DFT results

Crystal & Space group & Functional & Energy of formation [eV/atom] \\
\hline
La5B2N6 & C2/m & r2SCAN meta-GGA & -1.54 \\